Computed values

## Fe4Ir in I4/m, +2.4% biaxial strain in the (100) plane
PET-OMat-S (machine-learned potential) results
E_strain: 11.25 meV atom⁻¹
average in-plane stress (tensile positive): 5.925 GPa

## alpha-molybdenum trioxide, +0.8% biaxial strain in the (010) plane
rev-vdW-DF2 results
E_strain: 0.236 meV atom⁻¹
average in-plane stress (tensile positive): 0.756 GPa

## V3Cr5 in P4/mmm, +1% biaxial strain in the (110) plane
DFT-r2SCAN results
remark: doubtful
E_strain: 2.755 meV atom⁻¹

## SrCaO₂ in R-3m, No. 166, +2% biaxial strain in the (0001) plane, other dimensions held
PET-OMat-S+D3(BJ) (machine-learned potential) results
E_strain: 8.811 meV atom⁻¹
average in-plane stress (tensile positive): 4.372 GPa

## zirconium pentatelluride in Cmcm, No. 63, -0.75% uniaxial strain along [001]
r2SCAN+D3(BJ) results
E_strain: 0.418 meV atom⁻¹
applied uniaxial stress (σ > 0 for tension): -0.495 GPa

## Zn2SiO4 in I-42d, -3% uniaxial strain along [001]
DFT-PBEsol results
E_strain: 2.715 meV atom⁻¹
applied uniaxial stress (σ > 0 for tension): -2.435 GPa

## Sr2PtCoSi2 in P-4m2, +1.6% biaxial strain in the (001) plane
DFT-PBEsol results
remark: doubtful
E_strain: 3.815 meV atom⁻¹

## Ga2TeS in R3m, -3% uniaxial strain along [1-100], other dimensions held
rev-vdW-DF2 results
E_strain: 6.395 meV atom⁻¹
applied uniaxial stress (σ > 0 for tension): -2.525 GPa

## InGaAl₅P₇ in R3m, No. 160, +1% biaxial strain in the (0001) plane
PET-OMat-S (machine-learned potential) results
E_strain: 2.288 meV atom⁻¹
average in-plane stress (tensile positive): 1.672 GPa

## Cd3Zn5Se4Te4 in R3m, -1.5% uniaxial strain along [0001]
DFT-r2SCAN results
E_strain: 1.665 meV atom⁻¹
applied uniaxial stress (σ > 0 for tension): -1.165 GPa

## B2 IrAl, +1% uniaxial strain along [110]
PET-MAD-S 1.6 (machine-learned potential) results
E_strain: 1.333 meV atom⁻¹
applied uniaxial stress (σ > 0 for tension): 3.079 GPa

## Ti3Re8Al in P3m1, -1.5% biaxial strain in the (0001) plane
DFT-r2SCAN results
E_strain: 9.929 meV atom⁻¹
average in-plane stress (tensile positive): -6.660 GPa

## CuAuBi₂Te₆ in Cm, No. 8, +2.4% uniaxial strain along [001], other dimensions held
DFT-PBEsol results
E_strain: 4.065 meV atom⁻¹
applied uniaxial stress (σ > 0 for tension): 1.647 GPa

## dibarium trisilicate in P2₁, No. 4, +1.5% biaxial strain in the (001) plane
rigid-ion Morse (force field) results
E_strain: 1.434 meV atom⁻¹
average in-plane stress (tensile positive): 0.910 GPa

## C14 TaCo2 in P63/mmc, -0.5% biaxial strain in the (0001) plane
EAM (force field) results
E_strain: 0.586 meV atom⁻¹
average in-plane stress (tensile positive): -1.498 GPa

## Sc₅AgS₈ in F-43m, No. 216, -1% biaxial strain in the (111) plane
DFT-r2SCAN results
E_strain: 1.743 meV atom⁻¹
average in-plane stress (tensile positive): -1.187 GPa